Simulation summary

r2SCAN with HSE06 band edges gives F vacancy in Sb3O4F [P21/c] a (0/1+) thermodynamic transition level above the valence band edge of 2.65 eV, a (0/1+) thermodynamic transition level below the conduction band edge of 1.34 eV, a (1−/0) thermodynamic transition level above the valence band edge of 2.70 eV and a (1−/0) thermodynamic transition level below the conduction band edge of 1.29 eV.
PBE0 predicts that Ge on Al's site next to Si on Al's site in alpha-Al2O3 [R-3c] has a (0/2+) thermodynamic transition level above the valence band edge of 5.49 eV and a (2−/0) thermodynamic transition level above the valence band edge of 7.05 eV.
DFT-HSE06 predicts that the fluorine–vacancy complex (FO–VHf) in Hf1 O2 [Pca2_1, #29] (remark: F_O–v_Hf can rearrange into a lower defect) has a (3−/1−) thermodynamic transition level above the valence band edge of 1.73 eV and a (3−/1−) thermodynamic transition level below the conduction band edge of 4.36 eV.
DFT-HSE06 gives S on N's site next to Zn on Al's site in wurtzite AlN [P63mc] (remark: at or just beyond a band edge in HSE06) a (1−/0) thermodynamic transition level above the valence band edge of 5.71 eV and a (1−/0) thermodynamic transition level below the conduction band edge of -0.11 eV.
DFT-HSE06 predicts that a vacant dysprosium site (VDy) in Dy1 Se2 Tl1 [R-3m, #166] (remark: 4f levels left out) has a (1−/0) thermodynamic transition level above the valence band edge of 0.00 eV, a (1−/0) thermodynamic transition level below the conduction band edge of 1.70 eV, a (2−/1−) thermodynamic transition level above the valence band edge of 0.03 eV, a (2−/1−) thermodynamic transition level below the conduction band edge of 1.67 eV, a (3−/2−) thermodynamic transition level above the valence band edge of 0.08 eV and a (3−/2−) thermodynamic transition level below the conduction band edge of 1.62 eV.
DFT-HSE06 gives Be on Ga's site next to Ca on Ga's site in wurtzite GaN [P63mc] a (1−/0) thermodynamic transition level above the valence band edge of 0.82 eV, a (1−/0) thermodynamic transition level below the conduction band edge of 2.38 eV, a (2−/1−) thermodynamic transition level above the valence band edge of 1.41 eV and a (2−/1−) thermodynamic transition level below the conduction band edge of 1.79 eV.
DD-RSH-CAM predicts that lanthanum on the gallium site (LaGa) in Ga1 La3 O6 [Cmc2_1, #36] has a (0/1+) thermodynamic transition level above the valence band edge of 1.74 eV, a (0/1+) thermodynamic transition level below the conduction band edge of 5.00 eV, a (2−/0) thermodynamic transition level above the valence band edge of 5.61 eV, a (2−/0) thermodynamic transition level below the conduction band edge of 1.13 eV, a (4−/2−) thermodynamic transition level above the valence band edge of 5.78 eV and a (4−/2−) thermodynamic transition level below the conduction band edge of 0.96 eV.
DD-RSH-CAM predicts that O vacancy in zircon-type LuVO4 [I41/amd] (remark: further charges may be stable) has a (0/1+) thermodynamic transition level above the valence band edge of 4.61 eV and a (0/1+) thermodynamic transition level below the conduction band edge of 1.38 eV.
DD-RSH-CAM predicts that substitutional aluminum on the beryllium site (AlBe) in Be1 Te2 Zn1 [Pmn2_1, #31] has a (1−/1+) thermodynamic transition level above the valence band edge of 2.00 eV and a (1−/1+) thermodynamic transition level below the conduction band edge of 0.87 eV.
DFT-HSE06 predicts that a vacant lutetium site (VLu) in fergusonite LuTaO4 [C2/c, #15] has a (3−/1−) thermodynamic transition level above the valence band edge of 1.42 eV and a (3−/1−) thermodynamic transition level below the conduction band edge of 4.30 eV.
r2SCAN with HSE06 band edges gives Si on B's site in BiSc(BO3)2 [R-3] a (1−/1+) thermodynamic transition level above the valence band edge of 3.30 eV and a (1−/1+) thermodynamic transition level below the conduction band edge of 1.82 eV.
DFT-HSE06 gives the germanium–fluorine complex (Ge_{Zr}–F_{i}) in monoclinic ZrO2 (remark: Ge_Zr–F_i can rearrange into a lower defect) a (1−/0) thermodynamic transition level above the valence band edge of 1.62 eV, a (1−/0) thermodynamic transition level below the conduction band edge of 3.59 eV, a (3−/1−) thermodynamic transition level above the valence band edge of 3.84 eV and a (3−/1−) thermodynamic transition level below the conduction band edge of 1.36 eV.
DFT-HSE06 gives substitutional lanthanum on the strontium site (LaSr) in C2 Ca1 O6 Sr1 [Pmc2_1, #26] a (1−/1+) thermodynamic transition level above the valence band edge of 5.38 eV and a (1−/1+) thermodynamic transition level below the conduction band edge of 1.41 eV.
DFT-HSE06 predicts that Sm on Pt's site in Rb2Pt3S4 [Fmmm] (site 8e at 0.25 0.25 0) (remark: 4f levels left out) has a (0/1+) thermodynamic transition level above the valence band edge of 1.56 eV and a (0/1+) thermodynamic transition level below the conduction band edge of 0.81 eV.
DD-RSH-CAM gives O vacancy in Ga7AlO12 [P-1] (site 2i at 0.45 0.22 0.44) (remark: further charges may be stable) a (0/2+) thermodynamic transition level above the valence band edge of 4.18 eV and a (0/2+) thermodynamic transition level below the conduction band edge of 1.78 eV.
DD-RSH-CAM gives a vacant hydrogen site (VH) in cotunnite-type CaH2 [Pnma, #62] (multiplicity 4, Wyckoff letter c, fractional position 0.36, 0.25, 0.43) (remark: further charges may be stable) a (0/1+) thermodynamic transition level above the valence band edge of 3.41 eV, a (0/1+) thermodynamic transition level below the conduction band edge of 1.61 eV, a (1−/0) thermodynamic transition level above the valence band edge of 4.61 eV and a (1−/0) thermodynamic transition level below the conduction band edge of 0.41 eV.
DD-RSH-CAM predicts that substitutional oxygen on the nitrogen site (ON) in C3 N6 Sc2 [R-3c, #167] has a (1−/1+) thermodynamic transition level above the valence band edge of 4.04 eV and a (1−/1+) thermodynamic transition level below the conduction band edge of 1.94 eV.
r2SCAN+rVV10 with HSE06 band edges predicts that Cu on Sb's site in příbramite (CuSbSe2) [Pnma] (remark: further charges may be stable) has a (2−/1−) thermodynamic transition level above the valence band edge of 0.17 eV, a (2−/1−) thermodynamic transition level below the conduction band edge of 1.04 eV, a (4−/2−) thermodynamic transition level above the valence band edge of 0.81 eV and a (4−/2−) thermodynamic transition level below the conduction band edge of 0.40 eV.
r2SCAN with HSE06 band edges predicts that interstitial H in orthorhombic LaScO3 [Pnma] has a (1−/1+) thermodynamic transition level above the valence band edge of 3.94 eV and a (1−/1+) thermodynamic transition level below the conduction band edge of 1.90 eV.
DFT-HSE06 predicts that hydrogen in an interstitial position (H_{i}) in As3 P1 Si2 Zn2 [C2, #5] has a (1−/1+) thermodynamic transition level above the valence band edge of 1.01 eV and a (1−/1+) thermodynamic transition level below the conduction band edge of 0.78 eV.
DD-RSH-CAM gives hydrogen in an interstitial position (H_{i}) in β-HfMo2O8 [C2/c, #15] (remark: further charges may be stable) a (0/1+) thermodynamic transition level above the valence band edge of 3.61 eV and a (0/1+) thermodynamic transition level below the conduction band edge of 1.94 eV.
DFT-HSE06 gives a vacant boron site (VB) in B12 Mg1 Si2 [Pnma, #62] (multiplicity 4, Wyckoff letter c, fractional position 0.35, 0.25, 0.35) a (0/1+) thermodynamic transition level above the valence band edge of 0.87 eV, a (0/1+) thermodynamic transition level below the conduction band edge of 1.77 eV, a (1−/0) thermodynamic transition level above the valence band edge of 1.53 eV, a (1−/0) thermodynamic transition level below the conduction band edge of 1.11 eV, a (2−/1−) thermodynamic transition level above the valence band edge of 2.02 eV and a (2−/1−) thermodynamic transition level below the conduction band edge of 0.62 eV.
r2SCAN with HSE06 band edges predicts that sulfur on the zinc site (SZn) in S1 Se2 Zn3 [Cc, #9] (crystallographic site 4a located at 0.02, 0.42, 0.01) has a (2−/1−) thermodynamic transition level above the valence band edge of 1.85 eV and a (2−/1−) thermodynamic transition level below the conduction band edge of 0.82 eV.
r2SCAN+rVV10 with HSE06 band edges gives substitutional antimony on the tellurium site (SbTe) in monoclinic As2Te3 (atomic position 4i: 0.28, 0, 0.34) (remark: further charges may be stable) a (1−/1+) thermodynamic transition level above the valence band edge of 0.05 eV and a (1−/1+) thermodynamic transition level below the conduction band edge of 0.71 eV.
DFT-HSE06 predicts that substitutional fluorine on the tellurium site (FTe) in Ag2 S1 Sn1 Te2 [Cmc2_1, #36] has a (1−/1+) thermodynamic transition level above the valence band edge of 0.44 eV and a (1−/1+) thermodynamic transition level below the conduction band edge of 0.15 eV.
r2SCAN+rVV10 with HSE06 band edges predicts that the tellurium self-interstitial (Te_{i}) in B3 MgTe (remark: further charges may be stable) has a (0/2+) thermodynamic transition level above the valence band edge of 0.62 eV, a (0/2+) thermodynamic transition level below the conduction band edge of 2.71 eV, a (2−/0) thermodynamic transition level above the valence band edge of 3.10 eV and a (2−/0) thermodynamic transition level below the conduction band edge of 0.23 eV.
DFT-HSE06 predicts that hydrogen in an interstitial position (H_{i}) in Br3 In1 K1 [P-3, #147] (remark: further charges may be stable) has a (1−/1+) thermodynamic transition level above the valence band edge of 2.38 eV and a (1−/1+) thermodynamic transition level below the conduction band edge of 0.95 eV.
r2SCAN+rVV10 with HSE06 band edges gives In vacancy in AgInSeS [Cc] (remark: further charges may be stable) a (2−/1−) thermodynamic transition level above the valence band edge of 0.84 eV and a (2−/1−) thermodynamic transition level below the conduction band edge of 0.38 eV.
r2SCAN with HSE06 band edges gives interstitial H in MgZnS2 [Pmc21] a (1−/1+) thermodynamic transition level above the valence band edge of 2.33 eV and a (1−/1+) thermodynamic transition level below the conduction band edge of 1.56 eV.
DD-RSH-CAM gives Si on Al's site in BaAl(BO3)F2 [P-62c] a (1−/1+) thermodynamic transition level above the valence band edge of 8.39 eV and a (1−/1+) thermodynamic transition level below the conduction band edge of 2.56 eV.
r2SCAN with HSE06 band edges gives substitutional aluminum on the beryllium site (AlBe) in As4 Be1 Ge2 Zn1 [I-4, #82] a (0/1+) thermodynamic transition level above the valence band edge of 1.28 eV and a (0/1+) thermodynamic transition level below the conduction band edge of 0.02 eV.
r2SCAN with HSE06 band edges predicts that lithium in an interstitial position (Li_{i}) in O2 Si1 [C222_1, #20] (remark: further charges may be stable) has a (0/1+) thermodynamic transition level above the valence band edge of 5.78 eV and a (0/1+) thermodynamic transition level below the conduction band edge of 1.71 eV.